Computed values

Formula  Space group  System  Theory  Remark  Result
monoclinic ZrO2  P21/c  Cl on O's site next to Ga on Zr's site, charge +1, spin 1/2, on the O site with 3 Zr at a mean 2.09 Å, about C1 symmetry, nucleus: Cl with 1 Ga at 2.34 Å and 2 Zr at 2.50 to 2.62 Å, part of the defect, 2.87 Å from the atom with the most spin  DD-PBE0 on HSE06 geometries  this charge is never the stable one; the isotropic part lacks core polarization  isotropic ³⁵Cl hyperfine coupling a 2.91 MHz; axial ³⁵Cl hyperfine coupling b (A∥ = a + 2b) 3.66 MHz
reaction H$_2$* → 2 H* on Al/Ni-terminated NiAl(110) precovered with 14.9 H per nm²  -  0.94 nm² cell  RPBE//rev-vdW-DF2  the layer rearranges into a higher form than its reference, and a lower one may exist; DFT didn't follow the whole path  reverse activation barrier from the separately adsorbed products 0.45 eV
amorphous Ga-Zn oxide (Ga:Zn = 5:1)  -  O atom (bonded to 3 Ga; 3.48 Å from the defect) at an O vacancy holding one H (charge +1; as H on metal; the missing O was bonded to 3 Ga; nearest metals Ga at 1.8 Å, Ga at 2.1 Å, Ga at 2.9 Å, Ga at 3.1 Å and Ga at 3.7 Å)  r2SCAN meta-GGA  not checked against measurements; a learned potential made the glass; includes a lasting rearrangement of the glass; without the cell's charged background, about 0.2 eV higher per unit of positive charge; with the core hole its sign may differ  initial-state O 1s binding-energy shift (relative to its element's mean in the defect-free film) -0.47 eV; initial-state O 1s binding-energy shift (relative to the same atom without the defect) -0.39 eV
zircon-type HfSiO$_4$  -  $\mathrm{Y_{Hf}}$–$\mathrm{La_{Hf}}$ center, charge 0, spin 1, about C1 symmetry, nucleus: Si with 4 O at 1.60 to 1.62 Å, 6.25 Å from the atom with the most spin  HSE06 hybrid DFT  the defect's images may have set the spin's place; the isotropic part lacks core polarization  isotropic ²⁹Si hyperfine coupling a 15.2 MHz; axial ²⁹Si hyperfine coupling b (A∥ = a + 2b) -0.15 MHz
elementary step *BF → *B + *F on Pt(111)  -  -  rev-vdW-DF2  this method missed its lab check  activation barrier from the adsorbed reactant 3.05 eV
clean rutile TiO$_2$(110)  -  ordered monolayer of the sulfonic acid C18H38O3S (R-SO3H → RSO3* + H*, R = octadecyl, H* on a surface anion), 3.49 molecules per nm², 2 per cell  rev-vdW-DF2  sensitive to the slab's thickness  number of gauche bonds in the tails 0 per cell; mean number of bonds to the surface 1.5 per molecule; mean bond length from the molecule's O to the surface's Ti 2.06 Å
hydrolytic cleavage of the germanium–oxygen bond of the SiGe model compound Ge(SiH$_3$)$_3$-OH by H2O in an aqueous medium  -  3 further explicit waters, in pure water, direct path with no adduct  PBE0-D3(BJ)/SMD//B3LYP-D4  this method missed its lab check  Gibbs energy of the reactant complex relative to the separated reactants (25 °C) 9.2 kJ/mol; Gibbs energy of the transition state relative to the separated reactants (Ge-O forms, Ge-O breaks and 4 H transfers, 25 °C) 107.8 kJ/mol; Gibbs energy of the product complex relative to the separated reactants (25 °C) 6.9 kJ/mol
Zr migration along the fcc Al Σ11 (113)[1$\bar{1}$0] symmetric tilt GB  -  -  RPBE  the same calculation in r2SCAN missed its lab check  activation energy including any defect formation (along [1-10]) 1.40 eV; activation energy including any defect formation (along [33-2]) 1.90 eV; activation energy in the easiest direction minus the bulk's -0.37 eV; activation energy in the easiest direction minus the bulk's, plus the segregation energy -0.70 eV